Calculated properties

crystal & space group & system & theory & result & experiment \\
\hline
hexagonal ordered Ge₁.₅Si₁.₅N₄ & P-6 & O(N) center (next to 3 Si), sublattice concentration 1/16 & PBEsol & lattice constant a 7.895 Å; lattice constant c 2.997 Å; mean distance from the doped site to its 3 nearest neighbours 1.809 Å; change in volume per atom 1.697 % & - \\
WMo3S6Se2 & P3m1 & - & PBE+D3(BJ) & lattice constant a 3.181 Å; lattice constant c 24.52 Å & - \\
SnSi2C3 & Cm & P substituting for Si (site 1 of 4), 1 in 8 & PBE & lattice constant a 16.92 Å; lattice constant b 3.249 Å; lattice constant c 5.679 Å; mean distance from the doped site to its 4 nearest neighbours 1.881 Å; change in volume per atom -0.683 % & - \\
tetragonal stannic oxide & P4₂/nmc & - & PBE & lattice constant a 3.593 Å; lattice constant c 5.532 Å; density 7.009 g/cm³; mean distance to the nearest neighbour 2.045 Å; shortest distance between two atoms 2.045 Å & SnO2 (P42/mnm): density = 6.99 g/cm³ \\
Ba2TiNbO6 & P4/mmm & - & PBE & lattice constant a 4.085 Å; lattice constant c 8.166 Å; density 6.231 g/cm³; mean distance to the nearest neighbour 2.198 Å; mean distance from Ba to its 12 nearest neighbours 2.889 Å & - \\
Sn2Ge3Si3 & P1 & Bi substituting for Sn (next to 3 Si and 1 Sn), 1 in 8 & PBE & lattice constant a 4.178 Å; lattice constant b 7.216 Å; lattice constant c 7.226 Å; mean distance from the doped site to its 4 nearest neighbours 2.756 Å; change in volume per atom 1.346 % & - \\
tetragonal InN₄Y₃ & I4/mmm & Sn(In) center, sublattice concentration 1/4 & r2SCAN & lattice constant a 4.854 Å; lattice constant c 9.703 Å; mean distance from the doped site to its 6 nearest neighbours 2.414 Å; change in volume per atom 0.459 % & - \\
IrSbTe & Pca21 & - & PBEsol & lattice constant a 6.414 Å; lattice constant b 6.421 Å; lattice constant c 6.410 Å; density 11.11 g/cm³; mean distance to the nearest neighbour 2.648 Å; shortest distance between two atoms 2.634 Å & IrSbTe (pyrite type, P213): density = 11.2 g/cm³ (298 K, ordered, X-ray density) \\
ordered Mg₀.₇₅Cd₀.₂₅ & - & (10-11) surface slab, thickness ≈ 7 Å & PBEsol & lattice constant a 6.243 Å; lattice constant b 14.74 Å; mean distance to the nearest neighbour 2.978 Å; height between the outermost atoms 6.788 Å & - \\
monoclinic HfSe₄Sn & C2/m & - & PBE+D3(BJ) & lattice constant a 24.82 Å; lattice constant b 3.752 Å; lattice constant c 6.683 Å; density 6.752 g/cm³; mean distance to the nearest neighbour 2.688 Å; β of the conventional cell 104.3 ° & - \\
rhombohedral C₂SiTi & R3m & - & PBEsol & lattice constant a 3.173 Å; lattice constant c 16.00 Å; density 3.568 g/cm³; mean distance to the nearest neighbour 1.930 Å; shortest distance between two atoms 1.903 Å & - \\
orthorhombic ordered Ta₀.₅Nb₀.₅P & Imm2 & Ge(P) center (next to 4 Nb and 2 Ta), 1-in-18 doping, with +0.5% equibiaxial strain parallel to (010), a {100} plane of the underlying tetragonal lattice & LDA & lattice constant a 3.299 Å; lattice constant b 3.311 Å; lattice constant c 11.30 Å; mean distance from the doped site to its 6 nearest neighbours 2.561 Å; change in volume per atom 0.480 % & - \\
monoclinic As₂Ga₄In₃P₅ & Cm & Si(As) center (next to 3 Ga and 1 In), sublattice concentration 1/4 & r2SCAN & lattice constant a 17.77 Å; lattice constant b 3.974 Å; lattice constant c 9.911 Å; mean distance from the doped site to its 4 nearest neighbours 2.440 Å; change in volume per atom -0.269 % & - \\
orthorhombic GeSiW & Cmmm & - & PBE & lattice constant a 4.653 Å; lattice constant b 8.074 Å; lattice constant c 4.651 Å; density 10.82 g/cm³; mean distance to the nearest neighbour 2.651 Å; shortest distance between two atoms 2.604 Å & - \\
trigonal Nb₂O₃Se & P3m1 & - & PBE+D3(BJ) & lattice constant a 3.065 Å; lattice constant c 10.46 Å; density 6.099 g/cm³; mean distance to the nearest neighbour 2.172 Å; mean distance from Nb to its 3 nearest neighbours 2.084 Å & - \\
ThReB4 & Cmmm & W substituting for Re, 1 in 4 & r2SCAN & lattice constant a 7.480 Å; lattice constant b 9.585 Å; lattice constant c 3.753 Å; mean distance from the doped site to its 11 nearest neighbours 2.441 Å; change in volume per atom 0.545 % & - \\
triclinic Se₅Te & P1 & - & PBE & lattice constant a 4.496 Å; lattice constant b 6.824 Å; lattice constant c 6.841 Å & - \\
tetragonal Ba₂Cu₂LaO₈Ta & P4/mmm & N(O) center (2-fold site), sublattice concentration 1/16 & PBE & lattice constant a 4.024 Å; lattice constant c 12.08 Å; mean distance from the doped site to its 2 nearest neighbours 1.981 Å; change in volume per atom -0.574 % & - \\
trigonal MoReS₃Se & P3m1 & -3% biaxial strain in the (0001) plane & PBE+D3(BJ) & lattice constant a 3.041 Å; lattice constant c 12.62 Å & - \\
Mg2CdZnO4 & P4/mmm & - & PBEsol & lattice constant a 4.395 Å; lattice constant c 4.395 Å; density 5.681 g/cm³; mean distance to the nearest neighbour 2.197 Å; mean distance from Mg to its 6 nearest neighbours 2.197 Å & - \\
hexagonal osmium & P6₃/mmc & - & r2SCAN & lattice constant a 2.737 Å; lattice constant c 4.320 Å & a = 2.73, c = 4.32 Å (hexagonal) \\
rhombohedral B₂CdHfO₆ & R-3 & Ag(Cd) center, sublattice concentration 1/4 & PBEsol & lattice constant a 4.900 Å; lattice constant c 15.52 Å; mean distance from the doped site to its 6 nearest neighbours 2.330 Å; change in volume per atom -0.230 % & - \\
tetragonal As₃RbZn₄ & P4/mmm & Sr(Rb) center, sublattice concentration 1/4 & r2SCAN & lattice constant a 4.200 Å; lattice constant c 9.920 Å; mean distance from the doped site to its 20 nearest neighbours 3.873 Å; change in volume per atom -2.316 % & - \\
rock-salt SnSe & Fm-3m & Bi substituting for Sn, 12.5% Bi & r2SCAN & lattice constant a 6.038 Å; mean distance from the doped site to its 6 nearest neighbours 3.023 Å; change in volume per atom 0.951 % & - \\